DFT results

formula	symmetry	system	theory	average nearest-neighbour interatomic distance [Å]	shortest Co nearest-neighbour distance [Å]	longest Co bond length in the first coordination shell [Å]
orthorhombic Ru3CoAgAl4	Fmm2, no. 42	(001) biaxial strain, ε_∥ = +3.6%, ε_⊥ = 0	r2SCAN	2.595	2.623	3.209